Computed values

compound & symmetry & system & theory & remark & defect formation energy [eV] \\
\hline
W2Mo3AlN6 & P3m1 & neutral W vacancy (site 1 of 2), 48-atom cell, from the pure elements & DFT (LDA) & doubtful: it includes the strain energy of another functional's geometry & 1.50 \\
Ti8PdSi2Sb4 & C2 & neutral Pd-on-Si antisite, 30-atom cell, from the pure elements & DFT-PBEsol & doubtful: it relaxed to a cell whose proportions differ from the given one's by over 8% & 1.41 \\